Ti₂ZrHfSi₄ [Pm], -1.5% uniaxial deformation along [001] by PBE → theoretical band gap E_g 0.0 eV
HfSn3S7Se [Pm], +2% uniaxial strain along [100], other dimensions held by SevenNet-0+D3(BJ) (machine-learned potential) → E_strained − E_unstrained 2.767 meV/atom, uniaxial stress (+ tensile, − compressive) 1.949 GPa
GaAl3Sb4 [Pmm2], at 2 GPa by LDA → theoretical band gap E_g 0.0 eV
HfSn2SiO8 [C2/m] by MACE-MPA-0 (machine-learned potential) → K_0 195 GPa
Zr4NbN5 [R-3m] by r2SCAN → theoretical band gap E_g 0.0 eV
RhIr₃Mn₄Si₄ [Pm] by PBE → electronic DOS in a window of about ±0.4 eV centered on the Fermi energy 0.510 states/eV per atom, degree of spin polarisation around E_F -17.61 %, largest single-site spin moment (m_max) 3.386 μB
Sn₃CuAu₂ [C2/m], -1% uniaxial deformation along [010] by PBEsol → lattice parameter along the a axis 22.34 angstrom, b-axis lattice constant 4.220 angstrom, c lattice constant 5.367 angstrom, theoretical density 10.68 g cm⁻³, avg. NN distance r_NN 2.703 angstrom, distance from copper to the closest atom in its first coordination shell 2.679 angstrom
AgTi [Pm3̄m] by PBEsol → theoretical density 7.668 g cm⁻³, avg. NN distance r_NN 2.798 angstrom, lattice parameter along the a axis 3.231 angstrom, ⟨d⟩ from the Ti site to its 8 NNs 2.798 angstrom
In₂TeSe [R3m] by PET-OMat-S+D3(BJ) (machine-learned potential) → lowest zone-center optical phonon frequency (negative if imaginary) 35.66 cm⁻¹
Ba2ZrPbO6 [P4/mmm] by PBE (remark: doubtful) → hole conductivity effective mass (directional harmonic mean) 1.463 mₑ
In₂Ru₃Mn₃C₂ [P4̄m2] by PBEsol → average volume per atom 13 Å^3/atom
Ag₄NaCl₅ [C2/m], constrained to the NaAg₄Br₅ lattice by PBE (remark: doubtful) → hole conductivity effective mass (directional harmonic mean) 1.270 mₑ
CuPt-ordered In₂AsSb, (112̄0) plane strained biaxially by +1.6%, remaining dimensions unchanged by PBEsol (remark: doubtful) → electronic DOS in a window of about ±0.2 eV centered on the Fermi energy 0.040 states/eV per atom
Na2LaYO4 [C2/m], -3% uniaxial strain along [100] by r2SCAN → hole conductivity effective mass (directional harmonic mean) 1.515 mₑ, E_strained − E_unstrained 3.969 meV/atom, uniaxial stress (+ tensile, − compressive) -2.783 GPa
BiSc₂LaO₆ [R3] by PBEsol → lattice parameter along the a axis 5.714 angstrom, c lattice constant 14.13 angstrom, theoretical density 6.654 g cm⁻³, avg. NN distance r_NN 2.121 angstrom
Zn₆MgO₇ [C2/m] by LDA (remark: doubtful) → hole conductivity effective mass (directional harmonic mean) 0.836 mₑ